(101) surface of α-cristobalite SiO2 with 4.9 Q³ silanols per nm², reaction O-H* + Ta(NtBu)(NMe2)3 → O-Ta(NtBu)(NMe2)2* + HNMe2 (first ligand exchange), 1.63 nm² supercell; HSE06-D3(BJ)//r2SCAN+rVV10 (remark: r2SCAN+rVV10 missed its lab check on barriers; a barrierless path may exist; a lower path may exist); activation barrier (from the adsorbed state): 0.13 eV; transition-state energy (relative to the separated reactants): -1.11 eV; reverse barrier (from the adsorbed products): 1.30 eV; overall barrier (largest rise from any state to a later one, desorption included): 0.86 eV
Si(111) capped by a monolayer of Br, one on each topmost Si, etch step (*Si)3SiBr + Cl(g) → Si-Cl-Si, with the radical bridging the two atoms whose bond has parted (Cl• breaking the Si-Si back bond), 1.15 nm² surface cell; HSE06-D3(BJ)//r2SCAN+rVV10 (remark: this method missed its lab check on barriers; a higher saddle may lie on the way; a lower path may exist; any barrier to the etchant's arrival is left out; semilocal DFT tends to lower or remove radicals' barriers; the gas has taken charge in one state, which semilocal DFT tends to put too low; the saddle covers only a later part of the step); activation barrier (from the adsorbed state): 1.03 eV